Computed values

Compound, Symmetry, System, Theory, Remark, Energy per atom referenced to the C2/c structure [meV per atom]
ilmenite-type LiNbO3, -, -, WC, -, -31.45
low quartz (SiO2), -, -, PBEsol+D3(BJ), doubtful: it includes the strain energy of another functional's geometry, -3.50
R-Nb2O5, C2/m, -, LDA, doubtful: it includes the strain energy of another functional's geometry, 23.58
VPO5, P4/nmm, -, PBEsol, doubtful, -35.48
ferroelectric LiTaO3, R3c, started as Cc, r2SCAN, doubtful: it includes the strain energy of another functional's geometry, -67.13
ilmenite-type MgGeO3, -, -, PBE+D3(BJ), doubtful: it includes the strain energy of another functional's geometry, -37.71
YMn2O4, I41/a, -, PBE+U, not the ground state; doubtful: it includes the strain energy of another functional's geometry, 82.93
SbO2, Fm-3m, -, MACE-MPA-0 (machine-learned potential), -, 337.0
AgSe, C2/c, -, SCAN, doubtful: it includes the strain energy of another functional's geometry, -19.38
Ta2O5, Pbam, -, SCAN, doubtful: it includes the strain energy of another functional's geometry, 111.0
tetragonal GeO2, -, -, PW91, -, -68.74
TiVO4, Imm2, -, r2SCAN, doubtful: it includes the strain energy of another functional's geometry, 6.60
cubic fluorite SnO2, -, -, r2SCAN, doubtful: it includes the strain energy of another functional's geometry, -53.59